First-principles data

Task: estimate the PET-OMat-S (machine-learned potential) result for monoclinic zinc pyroarsenate (C2/m) (under 15 GPa pressure).
Answer: lowest q = 0 optical phonon frequency ν<sub>opt</sub> (minus sign if imaginary) -142.8 cm^-1

Q: What does LDA give for orthorhombic SnSiO<sub>4</sub> (Pnc2)?
A: The directionally averaged hole effective mass (harmonic mean) is 1.792 mₑ.

Q: What does GGA-PBEsol give for monoclinic Co<sub>10</sub>NbTa (C2/m)?
A: The incompressibility is 242 GPa.

Task: estimate the MACE-MPA-0 (machine-learned potential) result for tetragonal lanthanum nickel borocarbide (I4/mmm).
Answer: lowest q = 0 optical phonon frequency ν<sub>opt</sub> (minus sign if imaginary) 110.6 cm^-1